DFT results

We ran G0W0+BSE on SnH₂Br₂ (C2/c) and found that its n at 589 nm including e–h interaction is 1.986.
In experiments on Xe (solid, Fm-3m) at ambient pressure, the refractive index is 1.49 (40 K). When Xe (P6₃/mmc) (pressure: 8 GPa) is calculated with HSE06+BSE, the n at 589 nm including e–h interaction is 2.005.
When cubic perovskite LaGaO₃ is calculated with HSE06+BSE, the n at 589 nm including e–h interaction is 2.247.
We ran HSE06+BSE on Cd₂HfTiO₆ (cadmium hafnium titanium oxide) (R3) (ε_[0001] = +1.5%, uniaxial) and found that its n at 589 nm including e–h interaction is 2.303.
We ran G0W0+BSE on C₂₀H₂₀S₂ (P1̄) (pressure: 2 GPa) and found that its n at 589 nm including e–h interaction is 1.934.
When ZnHfO3 (R3c) is calculated with HSE06+BSE, the n at 589 nm including e–h interaction is 2.168.
When Yb₂O₂S (P3̄m1) is calculated with HSE06+BSE, the n at 589 nm including e–h interaction is 2.326.
We ran HSE06+BSE on Pb₃Cl₄Br₂ (P3̄m1) and found that its n at 589 nm including e–h interaction is 2.463.
Measurements on GaS (P63/mmc) find a refractive index of 2.715 (at 633 nm). When GaS (Pnnm) (started as P21/c) is calculated with HSE06+BSE, the n at 589 nm including e–h interaction is 3.179.
We ran G0W0+BSE on Mg₃Ga₂O₆ (magnesium gallium oxide) (R3m) and found that its n at 589 nm including e–h interaction is 1.787.
When BeSe (beryllium selenide) (P3̄m1) (at the lattice parameters of BeS) is calculated with HSE06+BSE, the n at 589 nm including e–h interaction is 2.602.
We ran G0W0+BSE on InAlO₃ (indium aluminum oxide) (R3c) (-1.5% equibiaxial strain in (0001)) and found that its n at 589 nm including e–h interaction is 1.949.